r2SCAN+rVV10//rev-vdW-DF2 gives Ru(CH2CHCHCH) adsorbed on Ru(10-15) (remark: the same calculation in rev-vdW-DF2 missed its lab check) a formation energy (against Ru(s), CH4(g) and H2(g)) of 2.72 eV.
HISS predicts that F interstitial defect in a low-density amorphous InGaZnO4 network (5.53 g cm⁻³) (site where it relaxes to a fluoride ion in the -1 charge state, F coordinated to Zn (2.02 Å) and In (2.31 Å), Fermi level at the CBM, relative to ½F2) (remark: a learned potential made the glass; not checked against measurements; one site in one model) has a formation energy (charge -1) of -4.70 eV.
RPBE//rev-vdW-DF2 predicts that surface-bound Ir(CH2CHCH2)(CH2CHCH) on IrSi (011) in the b < a < c axis setting, Si-terminated (remark: the same calculation in rev-vdW-DF2 missed its lab check) has a formation energy (against Ir(s), CH4(g) and H2(g)) of 7.08 eV.
DD-PBE0 predicts that F_O in amorphous In-Ga-Zn-O (In:Ga:Zn = 3:2:1) (O site coordinated by one Ga (1.87 Å), two Zn (2.04, 2.09 Å) and one In (2.10 Å) in the pristine host, Fermi level at CBM, relative to ½F2 and ½O2) (remark: a learned potential made the glass; not checked against measurements; one site in one model) has a formation energy (charge +1) of -0.18 eV and a formation energy (charge -1) of 1.06 eV.
optB88-vdW//rev-vdW-DF2 gives AlH3F adsorbed on Al-terminated RuAl(100) (remark: the same calculation in rev-vdW-DF2 missed its lab check) a formation energy (against Al(s), HF(g) and H2(g)) of -3.84 eV.
optB88-vdW//rev-vdW-DF2 predicts that SiCl2OC(CH3)(CHC(CH3)(O)) on the Co/Si-terminated CoSi(100) surface (remark: the same calculation in rev-vdW-DF2 missed its lab check) has a formation energy (against CH4(g), H2O(g), SiH4(g), HCl(g) and H2(g)) of 0.11 eV.
r2SCAN predicts that V_O near the a-ZrO2/a-Al2O3 interface (3-coordinated site (all Al) in a-Al2O3, 4.2 Å away from interface 2, E_F at the top of the a-ZrO2 valence band, μ set by molecular O2) (remark: one site in one model; not checked against measurements) has a formation energy (charge +1) of 3.82 eV and a formation energy (charge 0) of 6.53 eV.
optB88-vdW//rev-vdW-DF2 predicts that CCCHCO/Co(0001) (remark: the same calculation in rev-vdW-DF2 missed its lab check) has a formation energy (against CH4(g), H2O(g) and H2(g)) of 5.61 eV.
HSE06 (relaxed in HSE06) gives one absorbed water molecule (undissociated or split into a hydroxyl pair) in an amorphous oxide with cation ratio In:Ga:Zn = 2:1:3 (at a site beside a void where it rests at charge 0 as two hydroxyls, with O bonded to Zn at 2.16 Å, In at 2.19 Å, Zn at 2.29 Å, and O bonded to Zn at 2.02 Å, Zn at 2.16 Å, In at 2.16 Å, Fermi level at the conduction band minimum, against water vapour) (remark: a learned potential made the glass; not checked against measurements, and a related check on crystals missed; without dispersion; one site in one model) a formation energy (charge 0) of -1.53 eV.
r2SCAN+rVV10//rev-vdW-DF2 gives CH3C(CH2)(CH3)N adsorbed on Si-terminated hexagonal MoSi2(10-11) (remark: the same calculation in rev-vdW-DF2 missed its lab check) a formation energy (against CH4(g), NH3(g) and H2(g)) of 2.73 eV.
r2SCAN predicts that the +2 charge state of the peroxide created when holes self-trap in amorphous 5:1:3 In-Ga-Zn oxide (averaged over sites at the valence band maximum, Fermi level at the CBM, relative to the defect-free film) (remark: a learned potential made the glass; not checked against measurements, and a related check on crystals missed) has a formation energy (charge +2) of 2.27 eV.
optB88-vdW//rev-vdW-DF2 gives CH2CCH* on Al/Rh-terminated RhAl(110) (remark: the same calculation in rev-vdW-DF2 missed its lab check) a formation energy (against CH4(g) and H2(g)) of 3.37 eV.
RPBE//rev-vdW-DF2 predicts that atomic Al adsorbed on Al/Ni-terminated NiAl(110) (remark: the same calculation in rev-vdW-DF2 missed its lab check) has a formation energy (against Al(s)) of 0.33 eV.
HISS gives amorphous indium gallium zinc oxide (In:Ga:Zn = 5:1:6 in atomic ratio) with interstitial oxygen (at a site where it rests at charge 0 as a peroxide ion, with O bonded to Zn at 2.05 Å, Zn at 2.16 Å, In at 2.22 Å, and O bonded to Zn at 1.94 Å, Zn at 2.24 Å, In at 2.32 Å, Zn at 2.46 Å, Fermi level at the conduction band minimum, against ½O2) (remark: a learned potential made the glass; not checked against measurements, and a related check on crystals missed; a single hole may be bound too weakly; one site in one model) a formation energy (charge -1) of 0.24 eV.
r2SCAN+rVV10//rev-vdW-DF2 predicts that CHCCHCC* on Al/Co-terminated CoAl(110) (remark: the same calculation in rev-vdW-DF2 missed its lab check; the slab's lower magnetic state isn't used) has a formation energy (against CH4(g) and H2(g)) of 6.44 eV.
r2SCAN+rVV10//rev-vdW-DF2 gives CHCC(C)CHCHC/Ir(211) (remark: the same calculation in rev-vdW-DF2 missed its lab check) a formation energy (against CH4(g) and H2(g)) of 7.95 eV.